Within DFT-r2SCAN, filled skutterudite Co$_{4}$LaP$_{12}$ is found to have a real permittivity ε′ at 633 nm of 19 and an ε$_{2}$ at 633 nm of 6.5.
AlY$_{6}$Se$_{3}$S$_{2}$ (C2/m, No. 12) was studied in DFT-r2SCAN, where its Y–S nearest-neighbor distance equals 2.76 Å, its Y–Al nearest-neighbor distance equals 2.84 Å and its Y–Se nearest-neighbor distance equals 2.87 Å.